Simulation summary

Q: What does rev-vdW-DF2 give for a 5-layer stack of WS2 in AbA BcB CaC AcA CaC stacking (bottom-up stacking notation, uppercase anions) (remark: not checked against measurements)?
A: The lattice constant (fixed at the lone layer's) is 3.170 Å, the interlayer binding energy (per interface) is 22.71 meV/Å², the electrostatic potential step (vacuum above minus below) is -122.3 mV and the out-of-plane 2D polarization (positive upward) is -1.083 pC/m.

Q: What does optB86b-vdW give for 4L WSe2 with the stacking sequence AbA/BcB/CaC/AcA (bottom-up stacking notation, uppercase anions) (remark: not checked against measurements)?
A: The lattice constant (fixed at the lone layer's) is 3.297 Å, the interlayer binding energy (per interface) is 25.00 meV/Å², the electrostatic potential step (vacuum above minus below) is -101.3 mV and the out-of-plane 2D polarization (positive upward) is -0.897 pC/m.